First-principles data

Crystal & Symmetry & Functional & Result \\
\hline
AuPdRhV & P4mm & r2SCAN & largest on-site spin moment (sphere-integrated) 1.07 Bohr magnetons \\
Ag$_{4}$Ba$_{2}$SbSn$_{3}$ & P$\bar{4}$m2 & r2SCAN & average Bader charge of Ba 1.30 e; average Bader charge of Ag -0.44 e; average Bader charge of Sn -0.14 e; average Bader charge of Sb -0.39 e \\
MgSn$_{2}$ & R$\bar{3}$m & r2SCAN & plasma energy ħω_p 4.65 eV; Fermi-surface rms average of v$_{F}$ 8.89 ×10⁵ m/s; ρ$_{0λ}$ product 21.3 ×10⁻¹⁶ Ω m²; lowest plasma frequency ω$_{p}$ 4.30 eV; maximum plasma energy ħω_p 5.27 eV; product of resistivity and electron mean free path along the most favourable axis 16.5 ×10⁻¹⁶ Ω m² \\
CrSbPoO6 & P-31c & r²SCAN+U & V/N 12.3 Å³ per atom \\
CdPd$_{5}$ & Cmmm & r2SCAN & V$_{zz}$ at the Cd nucleus 0.57 ×10²¹ V/m²; EFG asymmetry (Cd) 0.19 \\
Ga2TeS4 & I4/m & r²SCAN+rVV10 & bulk modulus 29 GPa \\
VB3 & C2/m & r2SCAN & V/N 7.7 Å³ per atom \\
Ca2W3O8 & Cm & r²SCAN+U & elastic stiffness constant C$_{44}$ 74.1 GPa; elastic stiffness constant C$_{55}$ 64.6 GPa; elastic stiffness constant C$_{66}$ 30.4 GPa; elastic stiffness constant C$_{15}$ 11.3 GPa; elastic stiffness constant C$_{25}$ -9.3 GPa; elastic stiffness constant C$_{35}$ -29.5 GPa \\
Pt12AgIn3 & P4/mmm & r2SCAN & bare Drude plasma energy 4.13 eV; lowest of the three principal unscreened plasma energies 3.56 eV; energy of the lowest plasmon mode 22.97 eV; LSPR quality factor −ε′/ε″ (λ = 633 nm) 0.30; solar-weighted absorptance of an optically thick sample 33 %; daylight transmission at 10 nm thickness 18 % \\
Ir4Ge5 & P21/m & r2SCAN & G-modulus 78.6 GPa; modulus of elasticity 206 GPa; transverse contraction ratio 0.31; volumetric mass density 13.1 g/cm^3; bulk modulus of elasticity 182 GPa; universal anisotropy index A^U 0.13 \\
AsAuLaO & P4/nmm & r2SCAN & imaginary part of the interband dielectric function at 3 eV 14; imaginary part of the interband dielectric function at 5 eV 5.9 \\
CmTeI & Pmmn & r²SCAN+rVV10 shifted to the HSE06 gap & refractive index for 589 nm light polarised parallel to the a-axis 2.85; b-axis refractive index at 589 nm 3.12; refractive index n in the crystallographic c direction at λ = 589 nm 2.64 \\
I$_{7}$SeTa$_{3}$ & P6$_{3}$mc & r²SCAN+rVV10 & electron eff. mass (ab plane) 2.1 mₑ; electron effective mass along c 0.69 mₑ \\
AgCaGe$_{2}$Pd & I$\bar{4}$m2 & r2SCAN & density of electronic states at ε$_{F}$ 0.42 per eV per atom \\
AgPt$_{2}$Zr & I4/mmm & r2SCAN & V$_{zz}$ at the Zr nucleus -3.80 ×10²¹ V/m²; EFG asymmetry (Zr) 0.00; modulus of the zirconium nuclear quadrupole coupling e²Qq/h 16.2 MHz; highest ν$_{NQR}$(Zr) 4.86 MHz; V$_{zz}$ at the Ag nucleus -7.82 ×10²¹ V/m²; EFG asymmetry (Ag) 0.00 \\
B$_{2}$Br$_{3}$C$_{3}$Ce$_{6}$ & P2/m & HSE06 & computed band-gap energy 0.00 eV \\